Relaxed structures from a DFT study of a Ge dangling bond (backed by two Si and one Ge) near the interface of SiO2 on relaxed Si0.5Ge0.5(001)

They can include metastable forms and reference structures, such as a clean host or a free molecule. Learned potentials proposed many of the starting structures, and made any amorphous part.

A reaction's end (Ge47H6NO72Si89, net moment 1 μB), relaxed in r2SCAN:
215
Lattice="11.1006 0 0 0 11.1006 0 0.0499 0.6202 30.3851" pbc="T T T"
O 10.292 5.532 0.047
O 10.915 0.431 0.307
Si 6.572 6.32 0.348
Ge 1.607 7.207 0.379
O 3.458 11.098 0.45
Ge 6.59 1.16 0.525
Si 4.661 4.795 0.608
Si 0.9 1.547 0.837
O 5.295 9.328 0.773
Si 9.921 10.305 0.78
Si 9.421 4.45 0.885
Si 2.807 5.716 1.846
Si 2.656 0.395 1.853
Ge 5.602 2.986 1.881
Ge 0.117 8.596 1.862
Si 8.203 0.182 2.034
Ge 10.905 3.11 2.146
Si 8.047 5.822 2.147
Si 5.768 8.447 2.074
Ge 4.095 1.672 3.291
Si 1.413 4.424 3.332
Ge 4.098 7.187 3.281
Ge 9.669 7.242 3.268
Si 1.487 9.937 3.288
Ge 9.536 1.612 3.461
Si 6.884 4.304 3.468
Si 6.982 9.886 3.461
Ge 5.488 0.211 4.712
Ge 11.093 0.167 4.691
Si 2.751 3.044 4.729
Ge 5.449 5.729 4.746
Ge 11.066 5.791 4.688
Si 2.771 8.591 4.732
Si 8.371 8.566 4.798
Si 8.266 3.028 4.87
Ge 1.396 1.599 6.096
Si 9.692 4.406 6.137
Ge 6.954 7.125 6.107
Ge 1.381 7.186 6.111
Si 4.121 9.935 6.124
Ge 6.898 1.589 6.176
Si 4.071 4.389 6.164
Si 9.71 9.935 6.158
Si 2.752 0.184 7.508
Si 8.312 0.183 7.516
Ge 5.503 3.028 7.548
Ge 11.101 3.02 7.504
Si 8.307 5.732 7.522
Si 2.712 5.754 7.517
Ge 5.55 8.575 7.494
Ge 11.098 8.579 7.556
Ge 4.1 1.591 8.921
Ge 9.683 1.595 8.895
Si 1.389 4.376 8.912
Si 6.956 4.369 8.919
Ge 9.656 7.147 8.916
Ge 4.117 7.156 8.877
Si 1.419 9.932 8.933
Si 6.954 9.928 8.9
Si 2.757 3.022 10.294
Si 8.33 2.997 10.286
Ge 5.524 5.737 10.279
Ge 11.064 5.708 10.3
Si 2.78 8.551 10.3
Si 8.286 8.564 10.286
Ge 5.551 11.289 10.302
Ge 11.101 11.293 10.313
Ge 1.423 1.628 11.712
Ge 6.982 1.612 11.705
Si 9.67 4.335 11.698
Si 4.123 4.373 11.676
Ge 1.413 7.103 11.675
Ge 6.931 7.147 11.683
Si 4.15 9.91 11.676
Si 9.658 9.909 11.651
Si 8.284 5.7 13.036
Ge 11.048 8.511 12.999
Si 2.822 11.293 13.043
Ge 11.107 3.032 13.131
Ge 5.575 3.078 13.072
Si 2.75 5.673 13.096
Ge 5.514 8.537 13.101
Si 8.345 11.268 13.073
Si 1.373 9.909 14.282
Ge 4.238 1.604 14.44
Ge 9.688 7.021 14.414
Si 7.006 9.865 14.43
Ge 9.687 1.598 14.491
Si 6.92 4.473 14.526
Ge 4.06 7.108 14.486
Si 1.435 4.339 14.583
Si 2.607 8.541 15.736
Si 8.304 3.057 15.819
Si 8.364 8.472 15.775
Ge 0.064 11.235 15.792
Ge 5.696 11.26 15.827
Si 2.805 2.883 15.918
Ge 0.031 5.76 15.973
Ge 5.501 5.858 15.988
Si 10.174 9.409 16.949
Ge 3.733 10.268 16.882
Si 1.993 0.86 17.001
Si 0.82 7.767 17.097
Si 7.13 1.57 17.166
Ge 9.805 4.176 17.344
Si 4.215 4.266 17.264
Si 6.953 7.328 17.298
H 10.803 3.104 17.805
O 8.373 0.928 18.068
O 7.637 6.215 18.263
O 6.39 8.478 18.341
H 3.931 9.876 18.341
Si 5.489 2.631 18.422
O 3.283 5.069 18.401
O 9.764 9.813 18.497
O 1.817 0.749 18.664
O 1.043 7.664 18.745
O 4.318 1.556 18.844
Si 8.8 5.466 19.099
Si 8.914 10.999 19.193
O 0.879 5.196 19.546
Si 2.884 1.546 19.591
Si 2.359 4.581 19.645
O 9.836 6.603 19.643
O 2.221 3.001 19.669
O 6.172 3.111 19.813
Si 0.338 6.695 19.835
Si 6.565 9.113 19.824
O 7.585 10.361 19.87
O 9.891 0.64 20.269
O 8.109 4.764 20.399
O 5.118 9.621 20.373
Si 6.663 4.206 20.876
O 5.557 5.385 20.907
O 7.104 7.997 20.889
O 3.158 1.009 21.076
O 2.967 5.002 21.073
O 3.899 7.412 21.114
O 0.712 7.155 21.334
Si 4.193 5.896 21.586
Si 4.331 8.891 21.595
Si 10.424 11.351 21.756
O 9.947 9.824 21.965
O 3.021 9.701 22.051
O 0.916 11.39 22.08
O 6.753 3.456 22.292
Si 2.518 11.231 22.262
Si 6.871 7.962 22.496
O 9.687 1.204 22.817
O 5.436 8.688 22.792
Si 0.573 6.885 22.918
O 6.898 6.438 23.022
O 11.064 5.426 23.245
O 4.225 5.775 23.2
O 8.029 8.706 23.307
Si 9.58 9.092 23.351
O 10.624 7.907 23.571
O 3.093 0.585 23.704
O 1.992 7.054 23.663
Si 6.483 3.043 23.826
O 5.072 2.295 24.029
O 9.632 3.474 23.981
Si 9.184 1.955 24.143
O 7.577 1.937 24.257
Si 10.099 4.924 24.439
Si 3.217 6.277 24.368
Si 7.208 5.91 24.529
O 9.717 10.053 24.605
O 6.598 4.415 24.701
O 8.813 5.872 24.684
Si 3.992 1.372 24.8
O 2.701 4.989 25.183
O 3.968 7.293 25.368
O 9.778 1.331 25.516
O 2.993 2.393 25.551
O 6.58 6.976 25.58
O 10.909 4.836 25.827
Si 10.184 10.906 25.854
O 4.684 11.5 25.924
O 0.688 10.813 26.047
Si 3.102 3.842 26.237
Si 5.242 7.495 26.35
O 4.572 4.106 26.844
O 5.268 9.054 26.81
O 9.48 10.301 27.184
Si 4.502 10.448 27.168
O 2.904 10.165 27.27
Si 10.583 4.798 27.402
O 2.149 3.863 27.52
Si 1.484 10.891 27.456
O 9.023 5.138 27.653
O 5.095 6.556 27.663
O 1.615 1.322 27.901
O 10.848 3.313 28.023
Si 5.144 4.98 28.072
O 0.409 5.93 28.108
O 6.624 4.353 28.286
Si 1.26 2.819 28.353
Si 10.133 9.685 28.532
O 10.126 8.076 28.622
O 0.612 10.098 28.565
O 4.975 10.989 28.643
Si 7.965 5.032 28.863
H 2.858 8.801 28.941
Si 11.129 6.97 29.294
O 7.523 6.486 29.398
O 4.316 4.873 29.464
H 7.371 2.213 29.653
O 9.332 10.315 29.781
O 1.569 2.948 29.923
N 3.005 8.787 29.942
O 8.624 4.227 30.124
H 3.92 8.391 30.119
H 6.198 8.24 30.173
Si 4.969 11.261 30.276

A reaction's end (Ge47H6NO72Si89, net moment 1 μB), relaxed in HSE06:
215
Lattice="11.1006 0 0 0 11.1006 0 0.0499 0.6202 30.3851" pbc="T T T"
O 10.295 5.559 0.13
O 10.984 0.357 0.33
O 3.541 10.946 0.445
O 5.342 9.179 0.451
Ge 6.68 1.161 0.561
Ge 1.57 7.118 0.606
Si 0.979 1.478 0.806
Si 4.722 4.781 0.77
Si 6.62 6.298 0.801
Si 9.954 10.286 0.835
Si 9.462 4.425 0.952
Si 2.735 0.34 1.836
Si 5.882 8.306 1.767
Ge 5.658 2.931 1.946
Si 2.9 5.663 1.98
Ge 0.124 8.611 1.976
Si 8.261 0.153 2.068
Ge 10.98 3.039 2.114
Si 8.19 5.648 2.384
Ge 4.148 1.594 3.313
Ge 4.246 7.198 3.27
Si 7.013 9.743 3.331
Si 1.581 9.919 3.328
Si 1.458 4.348 3.366
Ge 9.753 7.172 3.385
Ge 9.609 1.574 3.483
Si 6.937 4.16 3.595
Ge 0.044 0.113 4.695
Si 2.8 2.978 4.736
Ge 0.048 5.711 4.747
Ge 5.506 5.662 4.75
Si 2.875 8.555 4.719
Ge 5.55 11.173 4.651
Si 8.391 8.52 4.787
Si 8.341 2.918 4.941
Ge 1.441 1.545 6.108
Ge 1.482 7.133 6.107
Ge 7.001 7.065 6.113
Si 4.177 9.888 6.134
Si 9.741 9.885 6.145
Ge 6.948 1.452 6.167
Si 4.111 4.333 6.161
Si 9.742 4.345 6.173
Ge 0.051 2.969 7.517
Ge 5.557 2.953 7.505
Si 2.775 5.692 7.523
Si 8.356 5.677 7.522
Ge 0.052 8.526 7.517
Ge 5.598 8.527 7.49
Si 2.803 11.229 7.498
Si 8.363 11.202 7.532
Ge 4.141 1.549 8.906
Ge 9.72 1.546 8.892
Si 1.437 4.331 8.913
Si 6.997 4.307 8.893
Ge 4.163 7.11 8.875
Ge 9.707 7.104 8.899
Si 1.461 9.882 8.912
Si 6.997 9.867 8.906
Si 2.802 2.983 10.282
Si 8.367 2.956 10.271
Ge 5.569 5.681 10.258
Ge 11.104 5.665 10.285
Si 2.815 8.51 10.283
Si 8.333 8.514 10.275
Ge 0.043 11.242 10.295
Ge 5.59 11.242 10.283
Si 9.693 9.87 11.635
Ge 1.46 1.587 11.694
Ge 7.014 1.573 11.685
Si 4.157 4.337 11.661
Si 9.7 4.301 11.681
Ge 1.445 7.067 11.658
Ge 6.97 7.099 11.667
Si 4.18 9.873 11.656
Ge 5.609 3.044 13.049
Si 8.32 5.663 13.025
Ge 11.078 8.476 12.982
Si 8.377 11.232 13.048
Si 2.855 11.254 13.025
Ge 0.037 2.999 13.107
Si 2.78 5.638 13.073
Ge 5.545 8.502 13.078
Si 1.399 9.877 14.262
Ge 4.262 1.578 14.415
Ge 9.711 7.002 14.404
Si 7.034 9.842 14.407
Ge 9.707 1.57 14.464
Si 6.945 4.441 14.504
Ge 4.075 7.086 14.462
Si 1.458 4.317 14.557
Si 2.621 8.517 15.723
Si 8.325 3.027 15.797
Si 8.386 8.46 15.762
Ge 0.089 11.212 15.757
Ge 5.718 11.241 15.802
Si 2.826 2.862 15.882
Ge 0.055 5.74 15.954
Ge 5.52 5.832 15.95
Si 10.194 9.407 16.938
Ge 3.75 10.254 16.853
Si 2.015 0.847 16.961
Si 0.829 7.754 17.088
Si 7.13 1.564 17.151
Si 4.219 4.255 17.229
Ge 9.829 4.149 17.313
Si 6.959 7.308 17.26
H 10.818 3.078 17.799
O 8.345 0.927 18.086
O 7.651 6.191 18.209
O 6.381 8.437 18.319
H 3.939 9.87 18.316
Si 5.484 2.633 18.399
O 3.278 5.066 18.353
O 9.793 9.849 18.48
O 1.825 0.752 18.624
O 1.039 7.652 18.741
O 4.321 1.548 18.812
Si 8.804 5.443 19.049
Si 8.904 10.993 19.189
Si 2.885 1.551 19.548
O 0.879 5.187 19.522
O 2.23 3.006 19.627
Si 2.363 4.584 19.599
O 9.828 6.582 19.606
O 6.133 3.119 19.805
Si 0.324 6.677 19.814
Si 6.547 9.081 19.793
O 7.593 10.304 19.849
O 9.838 0.655 20.293
O 8.096 4.756 20.346
O 5.103 9.614 20.329
Si 6.662 4.206 20.851
O 5.554 5.378 20.943
O 7.047 7.966 20.878
O 3.148 1.032 21.042
O 2.971 5.012 21.024
O 3.888 7.426 21.111
O 0.653 7.12 21.331
Si 4.174 5.906 21.572
Si 4.31 8.917 21.562
Si 10.405 11.399 21.77
O 3.014 9.742 22.029
O 9.92 9.884 22.014
O 0.902 11.419 22.04
Si 2.5 11.269 22.226
O 6.83 3.465 22.266
Si 6.812 7.973 22.48
O 5.403 8.74 22.768
O 9.73 1.27 22.858
Si 0.505 6.89 22.915
O 6.798 6.476 23.065
O 4.15 5.793 23.187
O 10.986 5.45 23.294
O 7.982 8.708 23.264
Si 9.52 9.105 23.353
O 10.571 7.928 23.559
O 3.038 0.656 23.676
O 1.921 7.068 23.66
Si 6.501 3.046 23.782
O 5.103 2.261 23.902
Si 9.212 1.967 24.209
O 9.705 3.474 24.179
O 7.604 1.98 24.278
Si 3.167 6.329 24.353
Si 10.048 4.985 24.521
Si 7.109 5.912 24.549
Si 4 1.428 24.724
O 6.511 4.409 24.674
O 8.708 5.865 24.701
O 9.571 10.007 24.656
O 2.711 5.07 25.239
O 3.914 7.396 25.307
O 3.1 2.494 25.526
O 9.77 1.271 25.561
O 6.48 6.938 25.645
O 4.679 11.546 25.842
O 10.827 5.066 25.925
Si 10.136 10.836 25.87
O 0.646 10.655 25.988
Si 3.121 3.913 26.272
Si 5.149 7.572 26.331
O 5.227 9.135 26.762
O 4.541 4.22 26.973
Si 4.506 10.55 27.113
O 9.491 10.272 27.243
O 2.906 10.313 27.313
Si 1.424 10.925 27.377
O 2.086 3.862 27.481
Si 10.551 4.991 27.502
O 1.337 1.385 27.685
O 4.883 6.729 27.697
O 9.059 5.51 27.86
O 10.756 3.476 28.071
Si 5.101 5.17 28.147
O 0.516 5.99 28.216
Si 1.143 2.856 28.29
O 6.645 4.732 28.285
Si 10.175 9.692 28.585
O 0.659 10.122 28.564
O 5.016 11.114 28.561
O 10.206 8.094 28.704
Si 7.929 5.379 29.009
H 3.399 7.873 29.215
H 2.59 9.302 29.257
Si 0.072 6.989 29.407
O 4.366 5.027 29.577
H 7.418 2.256 29.672
O 7.424 6.783 29.682
O 1.575 2.832 29.833
N 3.018 8.585 29.838
O 9.374 10.302 29.832
O 8.514 4.407 30.182
Si 5.083 11.284 30.21
H 3.812 8.999 30.335

A reaction's end (Ge47H6NO72Si89, net moment 1 μB), relaxed in HSE06:
215
Lattice="11.1006 0 0 0 11.1006 0 0.0499 0.6202 30.3851" pbc="T T T"
H 3.318 8.942 0.083
O 5.955 9.404 0.078
O 10.401 5.548 0.177
O 11.021 0.33 0.364
Ge 6.749 1.295 0.51
Ge 1.693 7.22 0.508
O 3.778 10.869 0.5
Si 1.037 1.446 0.783
Si 4.678 4.827 0.757
Si 6.549 6.368 0.798
Si 9.962 10.27 0.827
Si 9.492 4.454 0.955
Si 5.849 8.53 1.476
Si 2.838 0.302 1.786
Ge 5.668 2.981 1.934
Ge 0.145 8.559 1.931
H 4.404 8.649 1.869
Si 2.819 5.669 1.96
Si 8.243 0.155 2.051
Ge 10.99 2.996 2.104
Si 8.172 5.697 2.35
Ge 4.18 1.594 3.294
Si 6.962 9.718 3.276
Si 1.605 9.886 3.278
Si 1.44 4.32 3.362
Ge 9.762 7.178 3.366
Ge 9.629 1.527 3.466
Ge 4.158 6.951 3.481
Si 6.983 4.162 3.582
Ge 5.556 11.16 4.645
Si 2.804 2.949 4.732
Ge 0.034 5.694 4.742
Si 2.859 8.512 4.748
Ge 0.08 11.186 4.691
Si 8.368 8.518 4.751
Si 8.366 2.884 4.933
Ge 5.567 5.56 4.881
Ge 1.449 1.524 6.113
Ge 1.454 7.102 6.128
Ge 7.022 7.072 6.136
Si 4.181 9.869 6.134
Si 9.737 9.862 6.126
Ge 6.949 1.435 6.162
Si 4.107 4.254 6.219
Si 9.744 4.326 6.178
Ge 0.059 2.947 7.526
Si 2.773 5.672 7.539
Si 8.36 5.665 7.542
Ge 0.026 8.5 7.533
Ge 5.598 8.508 7.508
Si 2.804 11.21 7.514
Si 8.368 11.188 7.529
Ge 5.562 2.891 7.554
Ge 4.141 1.502 8.945
Ge 9.722 1.526 8.898
Si 1.438 4.308 8.929
Si 6.994 4.288 8.907
Ge 4.164 7.089 8.888
Ge 9.705 7.079 8.928
Si 1.449 9.86 8.917
Si 7.004 9.851 8.914
Si 8.37 2.938 10.281
Si 2.803 2.956 10.301
Ge 11.109 5.644 10.306
Ge 5.568 5.665 10.275
Si 2.809 8.489 10.292
Si 8.329 8.494 10.295
Ge 0.041 11.226 10.309
Ge 5.597 11.211 10.313
Si 9.69 9.855 11.648
Ge 1.453 1.57 11.711
Ge 7.015 1.559 11.697
Si 4.155 4.319 11.674
Si 9.699 4.283 11.695
Ge 1.444 7.051 11.673
Ge 6.963 7.086 11.684
Si 4.175 9.848 11.673
Si 8.319 5.65 13.035
Ge 11.075 8.46 12.994
Si 2.852 11.238 13.037
Ge 0.033 2.984 13.123
Ge 5.608 3.029 13.06
Si 2.778 5.624 13.085
Ge 5.538 8.484 13.097
Si 8.375 11.221 13.059
Si 1.394 9.863 14.271
Ge 4.259 1.565 14.423
Ge 9.707 6.989 14.416
Si 7.028 9.834 14.415
Ge 9.7 1.558 14.477
Si 6.942 4.431 14.511
Ge 4.067 7.071 14.477
Si 1.453 4.308 14.568
Si 2.615 8.505 15.734
Si 8.321 3.022 15.804
Si 8.383 8.455 15.765
Ge 0.081 11.199 15.762
Ge 5.713 11.232 15.811
Si 2.825 2.855 15.885
Ge 0.052 5.731 15.966
Ge 5.518 5.82 15.955
Ge 3.743 10.246 16.855
Si 2.008 0.84 16.953
Si 10.185 9.401 16.952
Si 0.823 7.748 17.1
Si 7.122 1.562 17.154
Si 4.214 4.251 17.235
Ge 9.823 4.142 17.323
Si 6.949 7.308 17.255
H 10.809 3.069 17.806
O 8.342 0.921 18.074
O 7.651 6.196 18.199
O 3.269 5.072 18.343
O 6.357 8.438 18.301
H 3.925 9.869 18.32
Si 5.477 2.63 18.406
O 9.781 9.847 18.489
O 1.813 0.747 18.612
O 1.035 7.65 18.75
O 4.312 1.54 18.794
Si 8.796 5.449 19.049
Si 8.884 10.992 19.192
Si 2.876 1.548 19.532
O 0.868 5.182 19.507
O 2.226 3.005 19.598
Si 2.354 4.584 19.59
O 9.823 6.584 19.602
O 6.121 3.114 19.811
Si 0.319 6.671 19.821
Si 6.519 9.081 19.779
O 7.562 10.307 19.829
O 9.802 0.663 20.297
O 8.08 4.762 20.334
O 5.074 9.613 20.311
Si 6.647 4.216 20.849
O 5.532 5.383 20.924
O 7.024 7.965 20.854
O 3.137 1.027 21.02
O 2.957 5.006 21.016
O 3.86 7.428 21.092
O 0.651 7.099 21.336
Si 4.283 8.917 21.55
Si 4.155 5.912 21.564
Si 10.378 11.402 21.773
O 2.99 9.748 22.017
O 9.919 9.877 22.001
O 0.879 11.437 22.009
Si 2.473 11.277 22.206
O 6.836 3.489 22.264
Si 6.795 7.973 22.459
O 5.383 8.736 22.745
O 9.698 1.258 22.871
Si 0.494 6.873 22.923
O 6.796 6.473 23.034
O 4.137 5.809 23.175
O 7.964 8.718 23.231
O 10.982 5.43 23.299
Si 9.505 9.096 23.337
O 10.543 7.908 23.541
O 2.998 0.691 23.642
O 1.906 7.066 23.669
O 5.073 2.296 23.848
Si 6.479 3.07 23.775
Si 9.184 1.957 24.227
O 9.714 3.454 24.207
O 7.576 2.003 24.281
Si 3.168 6.345 24.358
Si 10.039 4.973 24.529
Si 7.097 5.928 24.531
O 9.559 9.994 24.639
Si 3.983 1.448 24.679
O 6.478 4.433 24.667
O 8.695 5.85 24.679
O 2.735 5.082 25.246
O 3.917 7.425 25.289
O 3.103 2.501 25.517
O 9.715 1.242 25.577
O 6.485 6.988 25.598
O 4.684 11.532 25.735
O 10.809 5.088 25.933
Si 10.112 10.809 25.87
O 0.622 10.654 25.975
Si 3.126 3.914 26.276
Si 5.155 7.601 26.318
O 5.228 9.165 26.749
O 4.537 4.195 26.999
Si 4.5 10.589 27.046
O 9.465 10.21 27.226
O 2.905 10.355 27.256
Si 1.412 10.924 27.363
O 2.062 3.864 27.46
Si 10.54 5.027 27.514
O 4.924 6.715 27.649
O 1.289 1.389 27.664
O 9.051 5.566 27.866
O 10.738 3.508 28.084
Si 5.105 5.182 28.141
O 0.52 6.013 28.216
Si 1.119 2.861 28.268
O 6.649 4.737 28.304
O 5.016 11.304 28.419
O 0.639 10.125 28.538
Si 10.169 9.681 28.581
O 10.203 8.091 28.778
Si 7.917 5.43 29.011
H 2.854 8.902 29.078
Si 0.131 7.007 29.432
O 4.369 5.04 29.575
H 7.621 2.412 29.719
O 7.376 6.814 29.694
O 1.579 2.821 29.808
O 9.376 10.339 29.812
N 3.127 8.687 30.028
Si 5.254 11.401 30.045
O 8.54 4.476 30.178
